Within HSE06 on r2SCAN geometries, an O atom (bonded to 1 In, 1 Ga and 1 Zn; 3.53 Å from the defect) at interstitial H (charge +1; as a hydroxyl; nearest metals Zn at 2.4 Å, Zn at 2.5 Å, In at 2.6 Å, Ga at 2.9 Å and In at 3.0 Å) in InGaZnO4 quenched into the amorphous state at 3 K ps⁻¹ (remark: such values missed their lab check; a learned potential made the glass; includes a lasting rearrangement of the glass) is found to have an oxygen-17 quadrupolar coupling C_Q of 4.71 MHz. Within HSE06 on r2SCAN geometries, an O atom (bonded to 3 In and 1 Zn; 2.55 Å from the defect) at interstitial H (charge +1; as a hydroxyl; nearest metals In at 2.5 Å, In at 2.7 Å, In at 2.7 Å, In at 2.9 Å and Ga at 2.9 Å) in amorphous oxide with a metal composition of In:Ga:Zn = 3:2:1 (remark: such values missed their lab check; a learned potential made the glass) is found to have an oxygen-17 quadrupolar coupling C_Q of 3.45 MHz.